Computed values

Bi6Sb2AsPO8Cl2 in P1
functional: DFT-r2SCAN
remark: doubtful: it includes the strain energy of another functional's geometry
E_mix (ref. Bi3SbPO4Cl and Bi3SbAsO4Cl, both Cm): 0.607 meV atom⁻¹